compound; symmetry; method; remark; ΔH_mix relative to ZrTi2GeO8 (Pm) and ZrHf2GeO8 (Pm) [meV per atom]
ZrHfTiGeO8; Pm; revPBE; doubtful: it includes the strain energy of another functional's geometry; 6.596